DFT results

Ca4Ti4O11 (space group P1, #1)
functional: r2SCAN+U
calculated smallest direct gap: 0.41 eV